Computed values

amorphous InGaZnO4 generated with a cooling rate of 3 K/ps, Ga atom (bonded to 4 O; to 5 O without the defect; 2.31 Å from the defect) at interstitial H (charge -1; as a hydroxyl; nearest metals Ga at 2.3 Å, Zn at 2.5 Å, Zn at 2.6 Å, In at 3.0 Å and Zn at 3.1 Å) | r2SCAN (remark: such values missed their lab check; a learned potential made the glass; it may ionize in a larger cell; metals trap two of the electrons, and in HSE06 such forms are almost never as stable as charge +1) | quadrupole interaction constant C_Q of the ⁷¹Ga nucleus: 4.2 MHz | quadrupolar asymmetry: 0.22
Ga2O3 in the amorphous phase, Ga atom (with a share of the trapped electrons; neighbours O at 1.95, 1.95, 2.04 and 2.05 Å; nearest metal Ga at 2.42 Å; 2.61 Å from the defect) at interstitial H (charge -1; as a hydroxyl; nearest metals Ga at 2.6 Å, Ga at 2.6 Å, Ga at 2.8 Å, Ga at 2.9 Å and Ga at 3.1 Å) | HSE06 on r2SCAN geometries (remark: such values missed their lab check; a learned potential made the glass; metals trap two of the electrons, and in HSE06 such forms are almost never as stable as charge +1; includes a lasting rearrangement of the glass; the sign means little, as η is near 1) | quadrupole interaction constant C_Q of the ⁷¹Ga nucleus: -21.9 MHz | quadrupolar asymmetry: 0.97